crystal	system	functional	remark	relative contribution of the named vibration to the band [%]
hydroxylated α-cristobalite SiO2(101) (single silanols, 4.9 OH/nm²)	band of the bend of OH bonded to Si (mixed with the motion of the slab's own bonds; one mode per cell) at the reacting site after the step O-SiMe3* + SiH2Cl2 → O-SiH2Cl* + SiMe3Cl (earlier: SiMe3(NMe2) binds at O-H and loses NMe2 as HNMe2), 1.6 nm² cell	r²SCAN+rVV10	the product may have lower forms; less sure, as it couples to atoms that were held	67
a-InGaZnO4 (6.9 OH/nm²)	band of the bend of OH bonded to two Zn (mixed with the twist of SiH2 bonded to two O; one mode per cell) at the reacting site after the step O-H* + O-SiH2(NHtBu)* → (O)2SiH2* + tBuNH2 (earlier: SiH2(NHtBu)2 binds at O-H and loses NHtBu as tBuNH2), 1.2 nm² cell	r²SCAN+rVV10	one small patch, and a learned potential made the glass; the product may have lower forms	52
β-Si3N4(0001) with 6.0 NH2 and 6.0 NH per nm²	band of the rock of NH2 bonded to two Si (one mode per cell) at the reacting site before the step N-MoF5* + NH3 → N-MoF4(NH2)* + HF (earlier: MoF6 binds at N-H and loses F as HF; one surface proton had also moved), 1.5 nm² cell	r²SCAN+rVV10	-	76